DFT results

Within PBEsol, Pb_In (site 6 of 8) in In₄NP₃ (R3m) (12.5% Pb) is found to have a theoretical HOMO-LUMO energy gap ΔEHL of 0.000 eV.

Within HISS, Si_Ge⁰ (site 5 of 5) in Si₈Ge₅Sn₃ (P3m1) (64-atom cell) is found to have a theoretical HOMO-LUMO energy gap ΔEHL of 0.174 eV.

V_F⁰ (site 1 of 4) in InNH₅OF₄ (P1̄) (24-atom cell) was studied in mBJ, where its theoretical HOMO-LUMO energy gap ΔEHL equals 4.163 eV.

Within HSEsol, Al_Fe in FeLa₂BaS₅ (I4/mcm) (1 in 4) is found to have a theoretical HOMO-LUMO energy gap ΔEHL of 0.031 eV, a net spin magnetisation per cell of 11 μ_B and a largest single-site spin moment (m_max) of 3.339 μ_B.

Within HSE06, Br_S⁰ in NbCs₂SBr₅ (I4mm) (36-atom cell) is found to have a theoretical HOMO-LUMO energy gap ΔEHL of 1.377 eV, a net spin magnetisation per cell of 1 μ_B and a largest single-site spin moment (m_max) of 0.796 μ_B.

A neutral Sb vacancy (site 4 of 4) in In2Al5Sb7 (I-4m2) (28-atom cell) was studied in HSE06, where its theoretical HOMO-LUMO energy gap ΔEHL equals 0.000 eV.

Ir substituting for Ru in FeSi-type RuSi (P213) (12.5% Ir) was studied in HSE06, where its theoretical HOMO-LUMO energy gap ΔEHL equals 0.000 eV, its net spin magnetisation per cell equals 1 μ_B and its largest single-site spin moment (m_max) equals 0.182 μ_B.

Fe_Si in chalcopyrite cadmium silicon diarsenide (10% Fe) was studied in PBEsol, where its theoretical HOMO-LUMO energy gap ΔEHL equals 0.000 eV.

Within DD-RSH-CAM, Ge substituting for In in InPO4 (I41/amd) (1 in 6) is found to have a theoretical HOMO-LUMO energy gap ΔEHL of 2.797 eV, a net spin magnetisation per cell of 1 μ_B and a largest single-site spin moment (m_max) of 0.295 μ_B.

AlSc₄YN₆ (Pm) was studied in PBEsol, where its theoretical HOMO-LUMO energy gap ΔEHL equals 0.103 eV.

Cu_Ca in ilmenite-type calcium metastannate (1 in 8) was studied in HSEsol, where its theoretical HOMO-LUMO energy gap ΔEHL equals 2.762 eV, its net spin magnetisation per cell equals 1 μ_B and its largest single-site spin moment (m_max) equals 0.796 μ_B.

Within r2SCAN+SOC, Nb₂TaP₃ (Cm) is found to have a theoretical HOMO-LUMO energy gap ΔEHL of 0.000 eV.

A neutral vanadium antisite on the Ta site (site 2 of 2) in VTa₃N₄ (P6̄m2) (32-atom cell) was studied in r2SCAN, where its theoretical HOMO-LUMO energy gap ΔEHL equals 0.000 eV.

V_O⁰ (site 3 of 3) in IrSr₃O₆ (P2₁/c) (40-atom cell) was studied in HSE06 (remark: not the ground state), where its theoretical HOMO-LUMO energy gap ΔEHL equals 0.344 eV, its net spin magnetisation per cell equals 10 μ_B and its largest single-site spin moment (m_max) equals 1.474 μ_B.

Ga_Sn in dicalcium stannate (Ca₂SnO₄) (Imma) (1 in 4) was studied in DD-PBE0, where its theoretical HOMO-LUMO energy gap ΔEHL equals 0.000 eV, its net spin magnetisation per cell equals 1 μ_B and its largest single-site spin moment (m_max) equals 0.183 μ_B.

In_Hg (site 2 of 2) in CdHgMgTe₃ (P3m1) (1 in 6) was studied in PBEsol, where its theoretical HOMO-LUMO energy gap ΔEHL equals 0.000 eV.